First-principles data

Formula & Symmetry & System & Functional & Result \\
\hline
BiSc$_{3}$Se$_{4}$TeS & Cm & - & r2SCAN+rVV10 & V/N 26.0 Å³ per atom \\
α-tin(II) oxide & - & Sn-site Cd, 1 in 16 & rev-vdW-DF2 & mean density of states in a window of roughly ±0.4 eV centred on E$_{F}$ 0.057 states/eV per atom \\